First-principles data

compound & symmetry & theory & mean electron mass [electron masses] \\
\hline
Sn$_{2}$BiTaO$_{6}$ & No. 25 & PBEsol & 0.63 \\